Computed values

CaPd3Ga2 (space group Imma), no spin by r2SCAN => mass per unit volume 7.81 g/cm3, cohesive energy per atom 4.16 eV/atom, density of states at the Fermi level 0.219 per eV per atom
Co₂InSc₆ (space group Immm) by r2SCAN => mass per unit volume 4.56 g/cm3, E_hull (compound itself excluded from the hull) 18 meV/atom, cohesive energy per atom 4.28 eV/atom, density of states at the Fermi level 0.75 per eV per atom